DFT results

Compound, Method, Result
P4bm Ba2TiSi2O8(100) on I-42d SiO2(101), r2SCAN+rVV10, shortest film–substrate distance 1.58 angstrom
LaZn (110)/AgGaSe2 (101) junction, r2SCAN+rVV10, shortest film–substrate distance 2.41 angstrom; interface dipole -1.43 eV